Calculations on CaSr2InO (P4/mmm, No. 123) with DFT-PBEsol yield a V/N of 25.7 Å3/atom.
Calculations on Ca2CuSi (Amm2, No. 38) with LAK yield a calculated band gap Eg of 0.00 eV.
Calculations on Zr4AuGaN2 (P-6m2) with DFT-PBEsol (remark: without LO-TO splitting) yield a maximum zone-center phonon frequency (no LO-TO splitting) of 518 cm^-1.
With DFT-PBEsol, we obtain for L10 titanium monoaluminide (-3% uniaxial deformation along [001], cell otherwise fixed) a mean density of states in a window of roughly ±0.2 eV centred on EF of 0.881 states/eV per atom, a mean Fermi velocity ⟨vF⟩ of 3.739 10⁵ m/s, an energy difference ΔE with respect to the unstrained lattice of 7.655 meV atom⁻¹ and a uniaxial stress σ (positive in tension) of -5.221 GPa.
Calculations on ZnAsSe (P-3m1, No. 164) with DFT-HSE06 yield a V/N of 27.8 Å3/atom.
Calculations on YSc3C2Te2 (P3m1, No. 156) with SevenNet-0 (machine-learned potential) yield a V/N of 19.1 Å3/atom.
Calculations on CuAgCdSnS2Te2 (C2) with DFT-HSE06 yield a calculated band gap Eg of 0.58 eV.
Calculations on Pt6SnPb5 (R32, No. 155) with DFT-r2SCAN yield a V/N of 22.0 Å3/atom.
With WC, we obtain for Ba2AlAu (P3m1, No. 156) a V/N of 37.6 Å3/atom.
Calculations on 6H-carborundum (P6_3mc, No. 186) (+0.8% (0001) biaxial strain) with DFT-PBEsol yield a softest optical mode frequency at q = 0 (negative if unstable) of 139.8 cm^-1, a κl,avg (300 K) of 317.9 W/m-K, an in-plane (⊥ c) lattice thermal conductivity at 300 K of 360.4 W/m-K, a lattice thermal conductivity κL along c at 300 K of 232.9 W/m-K and an average lattice thermal conductivity of the isotopically pure crystal at 300 K of 355.6 W/m-K. Experimentally, unstrained SiC (6H, P63mc) has a thermal conductivity of 4.9 W/(cm K) (298 K), a thermal conductivity of 4.9 W/(cm K) (in the basal plane, 298 K) and a thermal conductivity of 273 W/(m K) (single crystal, along c, 300 K, semi-insulating).
With rVV10, we obtain for ZrSn2S3Se3 (P3m1, No. 156) (+1% (0001) biaxial strain) a V/N of 25.5 Å3/atom.
Calculations on MgAu2GeO4 (I-4, No. 82) with DFT-PBEsol yield a V/N of 13.8 Å3/atom.
Calculations on ScY3Ag2 (P4/mmm, No. 123) with HSEsol yield a calculated band gap Eg of 0.00 eV.
Calculations on LiTiPdGa (F-43m, No. 216) with PET-OMAD-S+D3(BJ) (machine-learned potential) (remark: without LO-TO splitting) yield a maximum zone-center phonon frequency (no LO-TO splitting) of 442 cm^-1.
Calculations on CuSc3N2S2 (P-4m2, No. 115) with DFT-HSE06 yield a calculated min. direct gap of 3.044 eV.
With DFT-HSE06, we obtain for RuAl7 (Fmmm, No. 69) (remark: doubtful: the average over energy may be far from the value at the Fermi level itself, and can even change the other way) a mean density of states in a window of roughly ±0.2 eV centred on EF of 0.292 states/eV per atom.